Simulation summary

1. w-Ga₀.₇₅Sc₀.₂₅N:Gd with Gd at 2.08% of cation sites, 0 GPa, Ga₃₅Sc₁₂GdN₄₈ quasirandom supercell, single configuration: r2SCAN+rVV10 (remark: the same calculation in HSE06 missed its lab check; 4f levels left out) computed electronic band gap (counting any defect levels) 2.79 eV
2. wurtzite-type Al₀.₇₅Sc₀.₂₅N containing Hf at 12.5% of cation sites and charge-balancing cation vacancies at 4.17% of cation sites, 0 GPa, Al₂₈Sc₁₂Hf₆N₄₈ quasirandom supercell, single configuration: r2SCAN+rVV10 (remark: the same calculation in HSE06 missed its lab check) computed electronic band gap (counting any defect levels) 2.95 eV
3. monoclinic (P21/c) ZrO2 with La on 12.5% of the cation sites and Nb on 12.5% of the cation sites, stress-free, one quasi-random Zr24La4Nb4O64 cell: HSE06 (remark: not checked against measurements) computed electronic band gap (counting any defect levels) 4.53 eV
4. polar orthorhombic (Pca21) ZrO₂ with Sc on 12.5% of the cation sites and F on 6.25% of the anion sites, 0 GPa, Zr₂₈Sc₄O₆₀F₄ quasirandom supercell, single configuration: HSE06 (remark: not checked against measurements) computed electronic band gap (counting any defect levels) 5.62 eV